When Si on Ga's site with added H near the interface of pseudomorphic Al0.25Ga0.75N on GaN(0001) (distance from interface 1 3.6 Å, within GaN, (0001) Ga-face in contact with Al0.25Ga0.75N) is calculated with HSE06 (remark: one site in one model; the passivant doesn't stay bonded at the defect; not checked against measurements), the E_bind(H) referenced to H interstitial 5.3 Å deep in GaN, EF at valence-band maximum of GaN, positive for binding is -0.31 eV and the energy to release H into an interstitial site 5.3 Å into GaN, Fermi level mid-gap in GaN is -0.31 eV. When an O atom (neighbours Zn at 1.84 Å (which has 4 O), Ga at 1.96 Å (4 O), In at 2.11 Å (5 O), Zn at 2.16 Å (5 O); 2.35 Å from the defect) at interstitial H (charge -1; as H on metal; nearest metals Ga at 1.8 Å, In at 2.1 Å, Ga at 2.5 Å, Zn at 2.6 Å and Ga at 2.6 Å) in amorphous 1:3:2 indium-gallium-zinc oxide is calculated with HSE06 on r²SCAN geometries (remark: such values missed their lab check; a learned potential made the glass; usually not the lowest form at this charge), the C_Q (e²qQ/h) of ¹⁷O is 2.63 MHz and the η (EFG) is 0.48. We ran HSE06-D3(BJ)//r²SCAN+rVV10 with a ωB97M-V cluster correction on the etch step (*Si)SiCl3 + *Ge-Cl → *Si-*Ge + SiCl4(g), where the two that stay were already bonded before the step (SiCl4 leaving, with a neighbour's Cl; once the site has reacted with 2 HCl) on Si0.5Ge0.5(100)-(2×1), with one Cl on each dimer atom (at the Si that starts bonded to Cl at 2.04, Cl at 2.04, Cl at 2.04 and Si at 2.38 Å, whose 2.38 Å bond breaks, 1.22 nm² cell) (remark: r2SCAN+rVV10 missed its lab check on barriers; includes the strain of a crowded layer; one random arrangement of the alloy) and found that its E_act is 1.49 eV. We ran rev-vdW-DF2 on the band of the rock of NH2 bonded to Si (one mode per cell) at the reacting site before the step N-MoCl4* + NH3 → N-MoCl3(NH2)* + HCl (earlier: MoCl5 binds at N-H and loses Cl as HCl; one surface proton had also moved) on β-Si3N4(0001) (NH2: 6.0 nm⁻², NH: 6.0 nm⁻²) (cell area 1.5 nm²) (remark: not checked against measurements) and found that its integrated IR absorption intensity per cell, polarised along the surface normal is 4.9 km/mol. We ran transition-state theory with Eckart tunneling on PBE0-D3(BJ)//ωB97X-D3(BJ) on the gas-phase oxidative addition WCp2 + H2O → WHCp2(OH) (remark: the same calculation in ωB97M-V missed its lab check on rates; needs a change of spin, so may be far slower; another path, which needs no crossing of spins, may set the rate; may be far slower at low pressure; strong spin-orbit coupling is left out) and found that its common logarithm of the limiting high-pressure second-order rate constant in cm³/(molecule·s) at 100 °C via the singlet pathway is -16.9, its common logarithm of the limiting high-pressure second-order rate constant in cm³/(molecule·s) at 200 °C via the singlet pathway is -16.3, its common logarithm of the limiting high-pressure second-order rate constant in cm³/(molecule·s) at 300 °C via the singlet pathway is -15.8 and its common logarithm of the limiting high-pressure second-order rate constant in cm³/(molecule·s) at 400 °C via the singlet pathway is -15.4. We ran binary-encounter-Bethe (BEB) theory on G0W0 levels//ωB97X-D3(BJ) on gaseous PdS (name: palladium monosulfide) (remark: not checked against measurements) and found that its electron-impact total ionization cross section (TICS) at 10 eV is 0.366 Å², its electron-impact total ionization cross section (TICS) at 12 eV is 1.41 Å², its electron-impact total ionization cross section (TICS) at 15 eV is 3.21 Å², its electron-impact total ionization cross section (TICS) at 20 eV is 5.54 Å², its electron-impact total ionization cross section (TICS) at 30 eV is 8.45 Å² and its electron-impact total ionization cross section (TICS) at 50 eV is 10.6 Å². When the aqueous equilibrium [Sn(H2O)5]²⁺ + NH3 ⇌ [Sn(NH3)(H2O)4]²⁺ + H2O is calculated with ωB97M-V/SMD//B3LYP-D4 with 12 explicit outer waters plus a DLPNO-CCSD(T) correction found without them (remark: the same calculation in ωB97M-V/SMD missed its lab check; the method's mean absolute error on like measurements is 2.3 log units), the log10 of the stability constant at 25 °C is 3.0. When a Zn atom (with a share of the trapped electrons; neighbours O at 1.98, 2.08 and 2.16 Å; nearest metal Zn at 2.58 Å; 1.58 Å from the defect) at an O vacancy with one H 2.2 Å away (charge -1; as H on metal; the missing O was bonded to 4 Zn; the metals nearest to the vacant site are Zn at 1.6 Å, Zn at 1.6 Å, Zn at 1.9 Å, Zn at 2.3 Å and Zn at 3.4 Å) in amorphous In-Zn oxide (In:Zn = 1:5) is calculated with r2SCAN (remark: not checked against measurements; a learned potential made the glass; it may ionize in a larger cell; metals trap two of the electrons, and in HSE06 such forms are almost never as stable as charge +1; without the cell's charged background, about 0.2 eV higher per unit of positive charge; with the core hole its sign may differ), the Zn 1s binding energy shift in the initial-state approximation, relative to the Zn mean in the pristine film is 0.81 eV and the initial-state Zn 1s core-level binding energy shift relative to the same atom in the defect-free structure is 0.92 eV. We ran PBEsol ΔSCF on HSE06 geometries on a Si atom (bonded to 1 O at 1.68 Å, 1 Ge at 2.41 Å and 2 Si at 2.41 to 2.58 Å; 1.4 Å from the defect's centre; 0.4 Å into the Si0.5Ge0.5 from the interface) at an O vacancy (charge 0; 0.7 Å into the amorphous SiO2 from the interface) in a stack of SiO2 on Si0.5Ge0.5(001) strained to Si (remark: atoms' shifts narrowly missed their lab check; one small model of the interface; the alloy is an ordered stand-in; the frozen core made Si's shifts 12% too large in test molecules) and found that its EB(Si 2p, with defect) − EB(Si 2p, same atom without defect) is -0.43 eV, its initial-state Si 2p binding energy shift relative to the same atom in the defect-free structure is -0.08 eV and its ΔEB^final(Si 2p), screening term only, vs. the same atom without the defect is -0.35 eV. When a surface Hf atom (bonded to 4 F and 4 O; 2.2 Å below the adsorbate-free surface's top heavy atom) beside intact adsorbed PH3 on fluorinated monoclinic HfO2(-111), with 18.3 F per nm² (coverage 0.76 per nm²) is calculated with PBEsol ΔSCF on r²SCAN+rVV10 geometries (remark: its lab check passed, but had no case like this; the surface is metastable, as it has a lower form; its calibration, in a metal, may not carry over; a bond of the surface opens; less sure for a transition metal in a compound), the binding energy Eb of the hafnium 4f7/2 level with respect to the vacuum level of the surface without adsorbates (calibrated to one measured line) is 24.25 eV. We ran r²SCAN-D4//ωB97X-D3(BJ) on the gas-phase dissociative ionization e⁻ + Zr(OMe)3(SMe) → Zr(OMe)3 + SMe⁺ (rearranged) + 2 e⁻ (remark: not checked against measurements) and found that its Eth (thermochemical, 0 K) is 11.53 eV. We ran r2SCAN on a defect pair of Be incorporated on the B sublattice and Mg incorporated on the B sublattice (BeB–MgB) in BN (boron nitride) in No. 216 (lowest-energy structure taken separately for each charge) (remark: not checked against measurements) and found that its algebraically smallest eigenvalue of Pij, the elastic dipole tensor, in the -1 charge state with EF at the valence-band edge (positive if the crystal expands) is 23.5 eV, its elastic dipole P_mid (intermediate eigenvalue, positive for outward expansion of the crystal), charge -1, EF = VBM is 34.3 eV and its P_max(q = -1, EF = E_VBM), largest eigenvalue of the elastic dipole tensor (positive = expansion) is 34.4 eV. We ran RPBE//rev-vdW-DF2 on F* on Si-terminated tetragonal WSi2(112) pre-covered with 14.5 F nm⁻² (surface cell area 1.24 nm²) (remark: the same calculation in rev-vdW-DF2 missed its lab check on clean surfaces; the surface itself rearranges; the layer rearranges into a lower form than its reference; may include a further rebuilding of the surface) and found that its adsorption energy E_ads (negative = bound) is -3.32 eV and its change in adsorbate binding energy from the clean surface (positive = weakened, negative = strengthened) is 1.94 eV. We ran HSE06 on Li incorporated on the B sublattice (LiB) in c-boron monophosphide and found that its E(+1/0) - E_VBM is 0.32 eV, its E_CBM - E(+1/0) is 1.64 eV, its E(0/-1) - E_VBM is 0.56 eV, its E_CBM - E(0/-1) is 1.40 eV, its E(-1/-2) - E_VBM is 1.16 eV and its E_CBM - E(-1/-2) is 0.80 eV. When O diffusing interstitially in NiSi (nickel monosilicide) in No. 62 (direction of maximum diffusivity [010], in O2 at 1 bar, extrapolated from infinite dilution, compound phases not considered) is calculated with r²SCAN+rVV10 + harmonic transition-state theory on rescaled r²SCAN geometries and vibrations (remark: not checked against measurements), the log₁₀[Φ/(atoms m⁻¹ s⁻¹)] at 100 °C is 11.2, the log₁₀[Φ/(atoms m⁻¹ s⁻¹)] at 400 °C is 14.0 and the log₁₀[Φ/(atoms m⁻¹ s⁻¹)] at 800 °C is 15.4. When an O atom (neighbours Zn at 1.89 Å (which has 4 O), Zn at 1.94 Å (3 O), In at 2.05 Å (4 O), Zn at 2.33 Å (5 O); 3.89 Å from the defect) at an O vacancy with one H 2.7 Å away (charge -1; as H on metal; the missing O was bonded to 1 In and 3 Zn; the metals nearest to the vacant site are In at 1.4 Å, Zn at 2.2 Å, Zn at 2.4 Å, Zn at 3.0 Å and In at 3.2 Å) in glassy InGaZnO4 is calculated with r2SCAN (remark: not checked against measurements; a learned potential made the glass; metals trap two of the electrons, and in HSE06 such forms are almost never as stable as charge +1; includes a lasting rearrangement of the glass; without the cell's charged background, about 0.2 eV higher per unit of positive charge; with the core hole its sign may differ), the O 1s binding energy shift in the initial-state approximation, relative to the O mean in the pristine film is -0.67 eV and the initial-state O 1s core-level binding energy shift relative to the same atom in the defect-free structure is -0.78 eV. When an O atom (bonded to 2 Ga and 1 Zn; 2.70 Å from the defect) at an O vacancy holding one H (charge +1; as H on metal; the missing O was bonded to 1 Ga and 3 Zn; nearest metals Zn at 1.6 Å, Ga at 2.3 Å, Zn at 2.5 Å, Ga at 3.0 Å and Zn at 3.2 Å) in amorphous In-Ga-Zn oxide (In:Ga:Zn = 1:3:6) is calculated with LAK on r²SCAN geometries (remark: such values missed their lab check; a learned potential made the glass), the C_Q (e²qQ/h) of ¹⁷O is 5.83 MHz. We ran r²SCAN on HSE06 geometries on a defect pair of N incorporated on the O sublattice and N incorporated on the O sublattice (NO–NO) in anatase titania in No. 141 (charge +1, spin 1/2, about Cs symmetry, nucleus: Ti with 4 O at 1.88 to 1.93 Å and 2 N at 1.93 to 2.09 Å, 2.09 Å from the atom with the most spin) (remark: this charge is never the stable one) and found that its net unpaired spin inside the atomic Voronoi polyhedron is 0.035 electrons. When one Cs atom on free-standing monolayer 1T-HfSe2 with one Se vacancy in the upper face is calculated with r²SCAN+rVV10 (remark: this method missed its lab check), the adsorption energy at the most stable site, relative to the isolated atom (positive = bound) is 2.68 eV, the E_f at the lowest-energy site (μ_Cs = bulk Cs) is -1.91 eV and the energy at the most stable site relative to an adatom on the pristine sheet is 0.19 eV. When the reaction chd* → cyclo[CH2CHCHCHCHCH]* + H* on Ru(0001) precovered with 2.9 CH2CHCH2 per nm² (1.02 nm² cell, chd: 1,3-cyclohexadiene) is calculated with optB88-vdW//rev-vdW-DF2 (remark: the same calculation in rev-vdW-DF2 missed its lab check on clean surfaces' barriers), the reaction barrier measured from the adsorbed reactant is 0.29 eV and the ΔETS relative to the clean surface (gas-phase reference for both) is 0.92 eV. When an N atom (in C8H25HfN4; bonded to 2 C and Hf; one of 3 alike) of reacted Hf(NMe2)4 (split into C6H18HfN3 (on O) and C2H7N (with H from the slab, with no bond to the surface)) on AlN(10-10), with one OH on each top Al and one H on each top N (coverage 1.08 per nm²) is calculated with r²SCAN+rVV10 (remark: the surface is metastable, as it has a lower form; other products may be lower), the shortest N–C bond length is 1.44 Å, the longest N–C bond length is 1.45 Å, the internuclear distance of the nitrogen-hafnium bond is 2.10 Å and the height relative to the topmost heavy atom of the surface before adsorption is 2.7 Å. When an ordered monolayer of the phosphonic acid C12H27O3P (R-PO(OH)2 → RPO3* + H2, R = dodecyl) on bare Al(111) surface (molecules packed at 4.84 per nm², 1 to a cell) is calculated with rev-vdW-DF2 (remark: the molecules pull a cation off the surface, and may etch it), the total number of gauche linkages in the tails is 0 per cell, the mean count of surface attachment bonds is 3 per molecule and the average length of the bonds between the molecule's oxygen and surface aluminum is 1.80 Å. We ran RPBE//r²SCAN+rVV10 on the reaction OH(surface) + HCl(g) → Cl(surface) + H2O(g) on hydroxylated m-ZrO2(001) [7.5 bridging OH nm⁻², 3.7 OH nm⁻² → Cl] (1.07 nm² surface cell) (remark: not checked against measurements) and found that its average reaction energy from zero to this coverage is -0.06 eV and its mean reaction energy between 1.9 nm⁻² and this coverage is -0.17 eV. When the reaction NiCp(NO)* + H* → Ni(NO)* + CpH* on Ni-terminated δ-Ni2Si(100) (axes b < a < c) precovered with 7.6 H per nm² (surface cell area 1.05 nm²) is calculated with optB88-vdW//rev-vdW-DF2 (remark: the same calculation in rev-vdW-DF2 missed its lab check on clean surfaces' barriers; the layer rearranges into a higher form than its reference, and a lower one may exist; the surface itself rearranges; the barrier may be too low, as DFT didn't follow the whole path; DFT didn't follow the whole path), the activation energy Ea (reference: reactants adsorbed separately) is 0.89 eV. We ran HISS on amorphous indium gallium zinc oxide (In:Ga:Zn = 2:1:3 in atomic ratio) with interstitial fluorine (remark: a learned potential made the glass; not checked against measurements; a lower hop is often missed; one hop doesn't show how mobile it is) and found that its site-to-site standard deviation of the lowest single-hop migration barrier of F in charge state -1 is 0.31 eV. We ran LAK on r²SCAN geometries on an H atom (neighbours In at 1.92 Å (which has 5 O), In at 2.14 Å (6 O); nearest O at 2.52 and 2.58 Å) at an O vacancy holding one H (charge +1; as H on metal; the missing O was bonded to 3 In and 1 Ga; nearest metals In at 2.1 Å, Ga at 2.2 Å, In at 2.2 Å, In at 2.5 Å and In at 3.4 Å) in amorphous In-Ga mixed oxide with a molar In-to-Ga ratio of 3:1 (remark: such values missed their lab check, which had only other elements; a learned potential made the glass) and found that its ²H quadrupolar coupling constant (C_Q) is 0.031 MHz and its η (EFG) is 0.60. When gaseous SbH2Ph (name: dihydrido(phenyl)antimony) is calculated with binary-encounter-Bethe (BEB) theory on G0W0 levels//ωB97X-D3(BJ) (remark: not checked against measurements), the electron-impact total ionization cross section (TICS) at 70 eV is 19.7 Å², the electron-impact total ionization cross section (TICS) at 100 eV is 18.7 Å², the electron-impact total ionization cross section (TICS) at 200 eV is 14.3 Å², the electron-impact total ionization cross section (TICS) at 500 eV is 8.16 Å² and the electron-impact total ionization cross section (TICS) at 1000 eV is 4.89 Å². We ran HSE06 on nickel atom replacing sulfur in a free-standing 1T-HfS2 monolayer (remark: such sites, shapes and spins missed their lab check) and found that its Bader charge of the Ni atom in charge state +1 is -0.17 e, its overall spin moment when the charge is 0 is 0.0 Bohr magnetons, its nearest-neighbor Ni–Hf distance in charge state 0 is 2.58 Å and its Bader charge of the Ni atom in charge state 0 is -0.71 e. We ran HSE06 on r²SCAN geometries on an O atom (bonded to 4 In; 2.65 Å from the defect) at interstitial H (charge -1; as H on metal; nearest metals In at 1.9 Å, In at 2.0 Å, In at 2.8 Å, In at 3.0 Å and In at 3.3 Å) in glassy In2O3 (remark: such values missed their lab check; a learned potential made the glass; usually not the lowest form at this charge) and found that its C_Q (e²qQ/h) of ¹⁷O is 2.60 MHz. When a Zn atom (bonded to 4 O; 3.82 Å from the defect) at interstitial H (charge +1; as a hydroxyl; nearest metals Zn at 2.5 Å, Zn at 2.6 Å, Zn at 2.6 Å, Zn at 2.7 Å and Zn at 2.7 Å) in amorphous Ga-Zn oxide (Ga:Zn = 1:5) is calculated with r2SCAN (remark: such values missed their lab check; a learned potential made the glass; includes a lasting rearrangement of the glass), the ⁶⁷Zn C_Q is 23.9 MHz and the η (EFG) is 0.21. When the reaction Co(tmeda)Cl2(g) + H2O2(g) → Co(s) + tmeda(g) + O2(g) + 2 HCl(g) (tmeda: tetramethylethylenediamine) is calculated with RPBE//rev-vdW-DF2 (remark: this method missed its lab check, putting depositions too far uphill), the reaction energy from total electronic energies is 1.72 eV, the Gibbs reaction energy at 200 °C, all gases at 1 bar each is 0.14 eV, the Gibbs reaction energy at 300 °C, all gases at 1 bar each is -0.12 eV and the Gibbs reaction energy at 400 °C, all gases at 1 bar each is -0.38 eV. We ran B2GP-PLYP-D3(BJ)//ωB97X-D3(BJ) on the gas-phase ion-pair formation e⁻ + GaMe3(thf) → GaMe2(thf)⁺ + CH3⁻ + e⁻ (thf: tetrahydrofuran) (remark: not checked against measurements) and found that its Eth (thermochemical, 0 K) is 7.93 eV.